According to PBEsol, Sc2Se3 (space group No. 167) has a V/N of 23.5 Å³ per atom.
According to PBEsol, the neutral hydrogen interstitial (H_i) in Cs2LaLuS4 (space group No. 164) (32 atoms per supercell) (remark: doubtful: the cell isn't fully relaxed) has a net μ_spin per cell of 0.558 Bohr magnetons and a maximum local spin moment of 0.040 Bohr magnetons.
According to r²SCAN+rVV10, Zr2Ga (space group No. 140) has a mean density of states in a window of roughly ±0.4 eV centred on EF of 0.965 states/eV per atom.
At the HSE06 level, a neutral La-on-Ca antisite in CaMgLa2 (space group P4mm) (32-atom cell) shows a mean density of states in a window of roughly ±0.4 eV centred on EF of 0.933 states/eV per atom.
According to HSE06, Ba2Pd4SbS7 (space group No. 1) (long dopant–dopant distance) (remark: doubtful: the moment doesn't fit the electron count, so bands are partly filled on this k-mesh) has a calculated occupied-unoccupied gap of 0.000 eV, a net μ_spin per cell of 1 Bohr magnetons and a maximum local spin moment of 0.376 Bohr magnetons.
According to LDA, a neutral Se vacancy (next to 1 Mn and 2 Sn) in a sheet of MnSnSe4 (36-atom cell) has a work function Φ of 5.41 eV.
At the LDA level, Ir8AgPtCu2 (space group No. 44) (remark: doubtful: it includes the strain energy of another functional's geometry) shows a formation energy referenced to the Amm2 phases of Ir4AgCu and Ir4PtCu of -1.204 meV/atom.
According to PBEsol, yttrium on the zirconium site (YZr) (site 1 of 2) in HfZr3O8 (space group No. 115) (doped with 8.33% yttrium) (remark: doubtful: the moment doesn't fit the electron count, so bands are partly filled on this k-mesh) has a calculated largest spacing between adjacent energy levels near the Fermi level of 4.195 eV and a calculated occupied-unoccupied gap of 0.000 eV.
At the WC level, Fe3As (space group No. 221) shows a net magnetization of 1.56 μ_B/atom.
At the r²SCAN level, Y2GaSi2 (space group P4/mbm) shows a lattice parameter a of 6.962 Å and a cell parameter along the c axis of 4.241 Å.
At the PBEsol level, the neutral lanthanum vacancy (VLa) (next to 5 P and 1 Sb) in La5P4Sb (space group No. 12) (30 atoms per supercell) shows a mean density of states in a window of roughly ±0.4 eV centred on EF of 0.478 states/eV per atom.
According to HSE06, gallium on the silicon site (GaSi) in FeAl6Si2 (space group No. 189) (1-in-6 replacement) has a mean density of states in a window of roughly ±0.4 eV centred on EF of 0.267 states/eV per atom.
According to PET-OMat-S (machine-learned potential), germanium on the silicon site (GeSi) in Mn3Co4Si (space group No. 139) (1-in-4 replacement) has a substitution energy E_sub of 0.78 eV.
According to r²SCAN, sodium on the copper site (NaCu) in Au3Cu (space group No. 221) (1-in-8 replacement) has a substitution energy E_sub of -0.71 eV.
According to HISS, Pt4Al3In3 (space group No. 8) has a mean density of states in a window of roughly ±0.4 eV centred on EF of 0.160 states/eV per atom.
At the mBEEF level, Mg2Cd2Hg4Te3Se5 (space group No. 107) shows a mean density of states in a window of roughly ±0.4 eV centred on EF of 0.370 states/eV per atom.
At the LDA level, tin on the gallium site (SnGa) (5-fold site) in Sr3Mg3Ga8 (space group No. 12) (1-in-16 replacement) shows a mean density of states in a window of roughly ±0.4 eV centred on EF of 0.340 states/eV per atom.
According to PBEsol, Zn substituting for V in VCo3 (space group Pm-3m) (1 in 8) has a mean density of states in a window of roughly ±0.4 eV centred on EF of 1.173 states/eV per atom.
According to rVV10, manganese on the antimony site (MnSb) in rhombohedral Sb2Te3 (1-in-14 replacement) has a substitution energy E_sub of 0.43 eV.
According to rMS-RPBEl, L12 Pt3In (space group Pm-3m) has a mean density of states in a window of roughly ±0.4 eV centred on EF of 0.681 states/eV per atom.
At the HSE06 level, the (10-10) surface of BaAg2Al (space group P63/mmc) (11.9 Å film) shows a calculated Eg of 0.00 eV.
At the PBEsol level, Mn3Fe (space group No. 194) shows a mean density of states in a window of roughly ±0.2 eV centred on EF of 1.223 states/eV per atom.
At the r²SCAN level, germanium on the copper site (GeCu) in B2 PdCu (space group No. 221) (1-in-16 replacement) shows a substitution energy E_sub of -1.88 eV.
At the r²SCAN level, the (100) surface plane of SrPb2F6 (space group No. 71) (8.3 Å thick) shows a surface energy per unit area of 0.38 J/m2.